First-principles data

r2SCAN+rVV10 gives the (0 1 0) monoclinic HgAg2SiTeS3 surface [Cm] a surface energy of 0.46 J/m2.